Computed values

face-centered cubic Pt(100) slab, Pt-terminated, with Pt beneath
functional: DFT (r2SCAN)
tensile surface stress averaged over directions: 3.4 N/m